Calculated properties

1. HfO2(-111) (monoclinic, hydroxylated, terminal OH 2.3/nm², bridging OH 2.3/nm²), full inhibitor layer of (dimethylamino)trimethylsilane (bound by SiMe3(NMe2) + H* → SiC3H9* + C2H7N), grafting density 3.1 molecules/nm², 1.31 nm² simulation cell: r2SCAN+rVV10 slab highest occupied molecular orbital (HOMO) energy, E − E_vac -6.24 eV, energy of the slab's lowest empty electronic level with the vacuum level at zero -1.64 eV